First-principles data

r2SCAN predicts that ScGeSe [P4/nmm, No. 129] has an a-axis length of 3.694 Å, a c-axis lattice parameter of 8.628 Å, a theoretical density of 5.545 g/cc, a mean nearest-neighbour (NN) spacing of 2.696 Å and a smallest interatomic separation of 2.612 Å.